At the PBEsol level, Fe2P-type Pd2Si shows a B0 of 204 GPa.